Task: estimate the HSE06 hybrid DFT result for Al on Hf's site in monoclinic HfO2 (space group P21/c) (charge 0, spin 1/2, about C1 symmetry, nucleus: O with 1 Al at 1.85 Å and 2 Hf at 2.03 to 2.13 Å, 2.65 Å from the atom with the most spin) (remark: a lower, rearranged state exists).
Answer: principal ¹⁷O hyperfine value (smallest in size) -0.82 MHz, principal ¹⁷O hyperfine value (middle in size) -0.89 MHz, principal ¹⁷O hyperfine value (largest in size) -19.3 MHz and core-polarization part of the isotropic ¹⁷O hyperfine coupling 4.89 MHz